With DFT-PBE, we obtain for the neutral point defect V_Sb (next to 6 Se) in a sheet of Sb2Se2Te (-1.5% in-plane biaxial strain, 35-atom supercell) a height between the outermost atoms of 7.137 Å, a mean outward shift of the defect site's first shell of neighbours of 0.089 Å and a largest shift of a host atom of 0.150 Å.
With DFT-PBE, we obtain for the neutral point defect V_Se (6-fold site) in a sheet of Y2Se3 (calculated in a cell of 35 atoms) a height between the outermost atoms of 6.487 Å, a mean outward shift of the defect site's first shell of neighbours of 0.004 Å and a largest shift of a host atom of 0.064 Å.
With DFT-PBEsol, we obtain for the point defect Ta_W in a sheet of WTe2 (x_Ta = 8.33%) a height between the outermost atoms of 3.661 Å, a mean distance from the doped site to its 6 nearest neighbours of 2.751 Å and a change in area per atom of 0.551 %.
With DFT-r2SCAN, we obtain for the neutral point defect V_Te (site 2 of 2) in a sheet of As2Te3 (calculated in a cell of 30 atoms) a height between the outermost atoms of 3.478 Å, a mean outward shift of the defect site's first shell of neighbours of -0.350 Å and a largest shift of a host atom of 1.196 Å.
Calculations on the neutral point defect V_Se in a sheet of TiSSe (calculated in a cell of 36 atoms) with DFT-PBEsol yield a height between the outermost atoms of 3.153 Å, a mean outward shift of the defect site's first shell of neighbours of 0.331 Å and a largest shift of a host atom of 0.335 Å.
Calculations on a two-dimensional structure of SbVSe4 [P2/m] (1 monolayer) with PBE+D3(BJ) yield a height between the outermost atoms of 3.141 Å and a lattice constant a of 3.556 Å.
With r2SCAN+rVV10, we obtain for a sheet of CdH2O2 [P-3m1] (1 layer) a height between the outermost atoms of 4.150 Å and a lattice constant a of 3.504 Å.
With DFT-PBEsol, we obtain for the point defect Cr_W in a sheet of WSSe (x_Cr = 8.33%) (remark: doubtful) a height between the outermost atoms of 3.254 Å, a mean distance from the doped site to its 6 nearest neighbours of 2.374 Å and a change in area per atom of -0.544 %.
With DFT-PBEsol, we obtain for Tl substituting for Ge in a sheet of GeSe (12.5% Tl) a height between the outermost atoms of 3.343 Å, a mean distance from the doped site to its 3 nearest neighbours of 3.053 Å and a change in area per atom of -0.016 %.
Calculations on Al substituting for Sn (site 1 of 2) in a sheet of CdSn3O4 (16.7% Al) with DFT-PBEsol yield a height between the outermost atoms of 2.821 Å, a mean distance from the doped site to its 4 nearest neighbours of 1.793 Å and a change in area per atom of -10.51 %.
With DFT-PBE, we obtain for a (111) slab of SrH2 (approximately 10 Å thick, with Br on the outermost H sites) a height between the outermost atoms of 10.43 Å and a distance from a replaced site to the nearest atom of the rest of the film of 2.996 Å.
With DFT-PBE, we obtain for Cl substituting for Se (6-fold site) in a sheet of Bi2Se3 (under +1% of biaxial strain in its plane, 16.7% Cl) a height between the outermost atoms of 6.951 Å, a mean distance from the doped site to its 6 nearest neighbours of 3.163 Å and a change in area per atom of 0.000 %.
With DFT-PBE, we obtain for a (0001) slab of Te (approximately 14 Å thick, with S on the outermost Te sites) a height between the outermost atoms of 10.25 Å.
Calculations on the point defect Al_Ge (next to 2 S and 1 Se) in a sheet of ordered GeS0.5Se0.5 (x_Al = 25%) with DFT-PBEsol yield a height between the outermost atoms of 2.543 Å, a mean distance from the doped site to its 3 nearest neighbours of 2.419 Å and a change in area per atom of -1.162 %.
With DFT-PBE, we obtain for the point defect Mn_Bi in a sheet of BiSbSe3 (x_Mn = 25%) a height between the outermost atoms of 6.993 Å, a mean distance from the doped site to its 6 nearest neighbours of 2.645 Å and a change in area per atom of -1.855 %.
Calculations on the point defect Hg_Ga in a sheet of GaSe (-1% in-plane biaxial strain, 5.56% Hg doping) with DFT-PBEsol yield a height between the outermost atoms of 4.924 Å, a mean distance from the doped site to its 4 nearest neighbours of 2.611 Å and a change in area per atom of 0.000 %.
Calculations on the point defect P_Se (next to 3 Sb) in a sheet of InSbSe3 (x_P = 4.76%) with DFT-PBE yield a height between the outermost atoms of 6.708 Å, a mean distance from the doped site to its 3 nearest neighbours of 2.638 Å and a change in area per atom of -1.370 %.
Calculations on the neutral point defect V_Te (site 4 of 6) in a sheet of BiSb3Te6 (calculated in a cell of 20 atoms) with DFT-PBEsol yield a height between the outermost atoms of 7.366 Å, a mean outward shift of the defect site's first shell of neighbours of -0.150 Å and a largest shift of a host atom of 0.323 Å.
Calculations on a (11-20) slab of Na2HCl (t_film ≈ 7 Å, surface ∥ parent {110}_cubic, outermost Cl → F) with DFT-PBEsol yield a height between the outermost atoms of 5.170 Å and a distance from a replaced site to the nearest atom of the rest of the film of 2.264 Å.
Calculations on a (001) film of NbH (about 8 Å thick, with F for the outermost H) with DFT-PBEsol yield a height between the outermost atoms of 8.351 Å and a distance from a replaced site to the nearest atom of the rest of the film of 2.571 Å.
With rev-vdW-DF2, we obtain for a neutral Se-on-Ge antisite in a sheet of GeBiSbSe4 (28-atom cell) a height between the outermost atoms of 10.66 Å, a mean outward shift of the defect site's first shell of neighbours of 0.271 Å and a largest shift of a host atom of 0.283 Å.
With DFT-PBEsol, we obtain for a neutral Bi-on-Te antisite (next to 3 Ge) in a sheet of GeBi2Te4 (under +1% of biaxial strain in its plane, 28-atom cell) a height between the outermost atoms of 11.14 Å, a mean outward shift of the defect site's first shell of neighbours of -0.033 Å and a largest shift of a host atom of 0.052 Å.
Calculations on a (110) slab of K2SiF6 (approximately 12 Å thick, with H on the outermost F sites) with DFT-PBE yield a height between the outermost atoms of 11.03 Å and a distance from a replaced site to the nearest atom of the rest of the film of 1.542 Å.
Calculations on the neutral point defect V_F (site 4 of 4) in a sheet of Sn2PbBaF8 (calculated in a cell of 24 atoms) with DFT-PBE yield a height between the outermost atoms of 6.546 Å and a largest shift of a host atom of 0.394 Å.